First-principles data

hydroxylated wurtzite ZnO(10-10), with 3.0 terminal OH, 3.0 bridging OH and 3.0 H2O per nm², surface O atom (bonded to Zn, and to Si of the adsorbate; accepting 2 H bonds from O; 0.1 Å above the adsorbate-free surface's top heavy atom) beside the adsorbed product of the step O-H* + SiH2(NEt2)2 → O-SiH2(NEt2)* + HNEt2, coverage 0.75 per nm² by r2SCAN on r2SCAN+rVV10 geometries (remark: the product may have lower forms) → ground-state QTAIM charge of O -1.50 e, O Bader charge (core-hole state, incl. hole charge) -0.90 e